First-principles data

We ran GGA-PBEsol on C diffusion along the Σ17 (530)[001] symmetric tilt grain boundary in bcc Mo (remark: the same calculation in r2SCAN missed its lab check) and found that its migration barrier of the interstitial C (along [001]) is 1.97 eV and its migration barrier of the interstitial C (along [3-50]) is 1.97 eV.

We ran DD-r2SCAN on Ir replacing Ti (Ir_Ti) in rutile titanium dioxide (μ_tot(q = +3) = 2 μB, μ_tot(q = +2) = 3 μB) (remark: the spin is unsure; depends on the cell's size; the host also self-traps holes; such values missed their lab check) and found that its vertical photoionization energy (hole release from charge +3) is 1.06 eV.